Simulation summary

formula & space group & theory & result \\
\hline
Nb$_{14}$VGa & #123 & r2SCAN & nearest neighbours (Nb–Nb) 2.81 Å; nearest neighbours (Nb–V) 2.81 Å; nearest neighbours (Nb–Ga) 2.87 Å \\
SnP$_{4}$O$_{11}$ & #64 & r2SCAN & nearest neighbours (P–O) 1.46 Å; nearest neighbours (Sn–O) 2.21 Å \\
CeCuF5 & C2/c & r2SCAN & nearest neighbours (Cu–F) 1.91 Å; nearest neighbours (Ce–F) 2.23 Å \\
Y$_{2}$PdSe & #63 & r2SCAN & nearest neighbours (Y–Se) 2.89 Å; nearest neighbours (Y–Pd) 2.91 Å \\
Cs6AgO2 & C2/m & r2SCAN+rVV10 & nearest neighbours (Cs–O) 2.67 Å; nearest neighbours (Cs–Ag) 3.71 Å \\
V$_{2}$WSi$_{2}$ & #127 & r2SCAN & nearest neighbours (Si–Si) 2.37 Å; nearest neighbours (V–Si) 2.45 Å; nearest neighbours (W–Si) 2.53 Å \\
Li$_{3}$Mg$_{5}$PbBi$_{3}$ & #160 & r2SCAN+rVV10 & nearest neighbours (Li–Bi) 2.90 Å; nearest neighbours (Li–Pb) 2.90 Å; nearest neighbours (Mg–Pb) 2.91 Å; nearest neighbours (Mg–Bi) 2.92 Å \\
CaSc$_{2}$Au$_{4}$Zn & #166 & r2SCAN & nearest neighbours (Au–Zn) 2.67 Å; nearest neighbours (Sc–Au) 2.82 Å; nearest neighbours (Ca–Au) 3.09 Å \\
La3Ir2Ga4 & C2/m & r2SCAN & nearest neighbours (Ga–Ga) 2.55 Å; nearest neighbours (Ir–Ga) 2.55 Å; nearest neighbours (La–Ga) 3.08 Å; nearest neighbours (La–Ir) 3.10 Å \\
Sm$_{3}$Si$_{6}$N$_{11}$ & #100 & r2SCAN & nearest neighbours (Si–N) 1.68 Å; nearest neighbours (Sm–N) 2.42 Å \\
MgHf2Pd9 & P4/mmm & r2SCAN & nearest neighbours (Hf–Pd) 2.75 Å; nearest neighbours (Pd–Pd) 2.79 Å; nearest neighbours (Mg–Pd) 2.81 Å \\
YbZr$_{4}$S$_{8}$ & #166 & r2SCAN & nearest neighbours (Zr–S) 2.56 Å; nearest neighbours (Yb–S) 2.71 Å \\
LaNi$_{5}$P$_{3}$ & #63 & r2SCAN & nearest neighbours (Ni–P) 2.16 Å; nearest neighbours (La–P) 3.08 Å \\
ordered La$_{3}$PtSe$_{1.5}$S$_{0.5}$ & #12 & r2SCAN+rVV10 & nearest neighbours (La–Pt) 2.91 Å; nearest neighbours (La–S) 2.96 Å; nearest neighbours (La–Se) 3.04 Å \\
GaAl$_{2}$VO$_{6}$ & #146 & r2SCAN+U & nearest neighbours (Al–O) 1.85 Å; nearest neighbours (Ga–O) 1.93 Å; nearest neighbours (V–O) 1.97 Å \\
YIrGa$_{5}$ & #123 & r2SCAN & nearest neighbours (Ir–Ga) 2.54 Å; nearest neighbours (Ga–Ga) 2.68 Å; nearest neighbours (Y–Ga) 2.99 Å \\